Calculated properties

Compound; Space group; Method; Result
indium gallium arsenide InGaAs₂; Cm; DFT (PBEsol); volume 25.4 Å³/atom
KNaTaNbO₆; F4̄3m; DFT (PBEsol); "density 5.742 g/cm³; mean distance to the nearest neighbour 2.147 Å; lattice constant a 7.935 Å; mean distance from K to its 12 nearest neighbours 2.805 Å; mean distance from Na to its 12 nearest neighbours 2.805 Å"